Computed values

Q: What does PBEsol+DMFT give for MnFe₃PtNi₃ (space group P4̄m2)?
A: The largest long-lived d-shell local moment in the paramagnetic state is 2.796 μB and the largest instantaneous d-shell moment m_inst is 3.186 μB.

Task: estimate the PBEsol+DMFT result for Rb₃RhH₆ (space group Fm3̄m) (at 1.5 GPa).
Answer: largest long-lived d-shell local moment in the paramagnetic state 0.048 μB and largest instantaneous d-shell moment m_inst 1.053 μB

Task: estimate the PBEsol+DMFT result for Ir₇Mn₂ (space group P3̄1m) (remark: not the ground state).
Answer: largest long-lived d-shell local moment in the paramagnetic state 1.842 μB, largest instantaneous d-shell moment m_inst 2.661 μB and ratio of the quasiparticle effective mass to the band mass 2.474

Q: What does PBEsol+DMFT give for NiTe₂ (space group R3̄m)?
A: The largest long-lived d-shell local moment in the paramagnetic state is 0.111 μB, the largest instantaneous d-shell moment m_inst is 1.027 μB and the ratio of the quasiparticle effective mass to the band mass is 1.184.

Task: estimate the PBEsol+DMFT result for ScCu₃O₆ (space group Cmmm).
Answer: largest long-lived d-shell local moment in the paramagnetic state 0.402 μB, largest instantaneous d-shell moment m_inst 1.012 μB and ratio of the quasiparticle effective mass to the band mass 1.639

Q: What does PBEsol+DMFT give for C₁₀H₈Cl₂CuI₂N₂ (space group P1̄) (+1.5% uniaxial deformation along [100], cell otherwise fixed)?
A: The largest long-lived d-shell local moment in the paramagnetic state is 0.702 μB and the largest instantaneous d-shell moment m_inst is 0.857 μB.

Q: What does PBEsol+DMFT give for MgCu2ZnO4 (space group Pmm2) (Pmm2 order with 100% unlike pairs)?
A: The largest long-lived d-shell local moment in the paramagnetic state is 0.868 μB and the largest instantaneous d-shell moment m_inst is 0.942 μB.

Task: estimate the PBEsol+DMFT result for CuPbMg₂O₄ (space group Pmm2) (keeping the CdPbMg₂O₄ lattice).
Answer: largest long-lived d-shell local moment in the paramagnetic state 0.861 μB and largest instantaneous d-shell moment m_inst 0.946 μB